DFT results

With r2SCAN, we obtain for wurtzite AlN:Mg,Hf (25 cation% Mg, 25 cation% Hf, dopants filling adjacent basal cation planes sequentially) (Al24Mg12Hf12N48 cell at its equilibrium lattice parameters) a static dielectric tensor component ε11 = ε22 at constant strain (3 ∥ c) of 9.43 and a static relative permittivity εr along c at constant strain of 10.40.
With LDA, we obtain for wurtzite ZnO with Ge on 2.08% of the cation sites and compensating vacancies on 2.08% of the cation sites (stress-free, one quasi-random Zn46GeO48 cell) (remark: not checked against measurements) a static dielectric tensor component ε11 = ε22 at constant strain (3 ∥ c) of 9.59 and a static relative permittivity εr along c at constant strain of 10.53.
With r2SCAN, we obtain for wurtzite Zn0.67Mg0.33O:Si with 2.08% cation-site substitution and 2.08% of cation sites vacant for charge compensation (fully relaxed Zn30Mg16SiO48 supercell, one special quasi-random structure) (remark: not checked against measurements) a static dielectric tensor component ε11 = ε22 at constant strain (3 ∥ c) of 7.69 and a static relative permittivity εr along c at constant strain of 8.67.
Calculations on wurtzite GaN co-doped with Be (4.17% of cation sites) and Zr (4.17% of cation sites) (fully relaxed Ga44Be2Zr2N48 supercell, one special quasi-random structure) with r2SCAN (remark: not checked against measurements) yield a static dielectric tensor component ε11 = ε22 at constant strain (3 ∥ c) of 10.01 and a static relative permittivity εr along c at constant strain of 11.26.
With r2SCAN+rVV10, we obtain for wurtzite GaN co-doped with Be (8.33% of cation sites) and Hf (8.33% of cation sites) (fully relaxed Ga40Be4Hf4N48 supercell, one special quasi-random structure) (remark: not checked against measurements) a static dielectric tensor component ε11 = ε22 at constant strain (3 ∥ c) of 10.16 and a static relative permittivity εr along c at constant strain of 11.90.
With LDA, we obtain for wurtzite ZnO:Y with 4.17% cation-site substitution and 2.08% of cation sites vacant for charge compensation (fully relaxed Zn45Y2O48 supercell, one special quasi-random structure) (remark: not checked against measurements) a static dielectric tensor component ε11 = ε22 at constant strain (3 ∥ c) of 9.91 and a static relative permittivity εr along c at constant strain of 10.64.
With r2SCAN, we obtain for wurtzite GaN co-doped with Zn (8.33% of cation sites) and Hf (8.33% of cation sites) ((0001) epitaxial film, +2% biaxial strain, alloy modeled by one Ga40Zn4Hf4N48 SQS) (remark: not checked against measurements) a static dielectric tensor component ε11 = ε22 at constant strain (3 ∥ c) of 10.85 and a static relative permittivity εr along c at constant strain of 13.45.